| compound | symmetry | method | remark | result |
|---|---|---|---|---|
| MgIr2In | Fm-3m | DFT-LDA | - | elastic stiffness c44 120.9 GPa; νH 0.300; longitudinal sound speed in the polycrystalline material 4.754 km/s; transverse elastic wave velocity in the polycrystal 2.541 km/s; Debye temperature derived from elastic moduli 340.4 K |
| In2Ga2AsBi3 | Pmm2 | PET-OMat-S (machine-learned potential) | without LO-TO splitting | maximum zone-center phonon frequency (no LO-TO splitting) 187 1/cm |